Calculated properties

[RPBE at r2SCAN's lattice] wurtzite aluminium nitride, H_{i}-Ca_{Al} associate, Cs-symmetric defect, net charge 0: bond length H-N (at the defect) = 1.030 Å, distance H···N (to the nearest acceptor that the defect's H faces) = 2.11 Å